First-principles data

crystal & space group & system & theory & remark & lattice thermal conductivity at 300 K with a boundary scattering length of 20 nm [W/m·K] & lattice thermal conductivity at 300 K with a boundary scattering length of 100 nm [W/m·K] & lattice thermal conductivity at 300 K with a boundary scattering length of 1000 nm [W/m·K] \\
\hline
4H-SiC & P63mc & Sn on Si's site, 4H polytype, hexagonal (h) Si site, neutral, 1e20 defects/cm³, averaged over directions & PBEsol (partly with r²SCAN force constants) + T-matrix and Boltzmann transport & the same calculation in r2SCAN missed its lab check; from a small supercell, whose images affect the defect strongly & 25.4 & 53.7 & 86.1 \\